Computed values

- InGaZnO4 (amorphous, low density, 5.53 g/cm³), Zn atom (bonded to 4 O at 1.93 to 2.09 Å), defect-free, melt-quenched sample 5: r2SCAN meta-GGA (remark: such values missed their lab check; a learned potential made the glass) ⁶⁷Zn NMR quadrupolar coupling parameter C_Q 17.6 MHz, EFG asymmetry parameter η 0.72